First-principles data

formula & case & theory & remark & average metal–oxygen bond distance for O bonded to 4 cations on the side with the lower vacuum level [Å] & mean Bader charge on O atoms coordinated by 4 cations on the lower-vacuum-level face [e] \\
\hline
freestanding (100)-oriented HfO₂ thin film 6 cation layers thick, cut from the ferroelectric orthorhombic Pca2_1 phase & polar axis c, with 1 NH3 taken up on each face per 25 Å² cell & r2SCAN+rVV10 & not checked against measurements; sensitive to the arrangement of H & 2.21 & -1.33 \\